Calculated properties

Task: estimate the HSE06 result for trigonal CsGeO₆Br in #149.
Answer: volume 15.8 Å^3/atom